First-principles data

According to r2SCAN meta-GGA, the (10-14) surface of Mn3Fe2 [R-3m] has an E$_{surf}$ of 1.8 J m-2. According to the study of a defect (r2SCAN, against HSE06's band edges), the H interstitial ($\mathrm{H_{i}}$) in polar orthorhombic ZrO$_{2}$ has a defect formation energy at mid-gap under the most favorable growth conditions of 0.87 eV. According to an estimate of Ce³⁺'s light (r2SCAN+U ΔSCF and a learned potential's force constants), BaSrMgSi2O7 [P21] has an estimated Stokes shift for trivalent cerium of 0.15 eV and a predicted full width at half maximum of each of the two Ce³⁺ emission sub-bands at 300 K of 156 meV. At the r2SCAN meta-GGA level, MAX-phase Zr$_{2}$InN(10$\bar{1}$0) surface shows an adsorption energy of the undissociated H$_{2}$O molecule with the r²SCAN meta-GGA of -0.84 eV.